Calculated properties

According to r2SCAN meta-GGA, a Zn atom (bonded to 3 O; to 4 O without the defect; 2.28 Å from the defect) at an O vacancy (charge 0; the missing O was bonded to 2 Ga and 2 Zn; nearest metals Ga at 1.4 Å, Zn at 1.6 Å, Zn at 2.3 Å, Ga at 2.4 Å and Zn at 3.5 Å) in amorphous InGaZnO4 (remark: such values missed their lab check; a learned potential made the glass) has a zinc-67 quadrupolar coupling C_Q of 49.2 MHz and an asymmetry ηQ of the quadrupole coupling tensor of 0.61.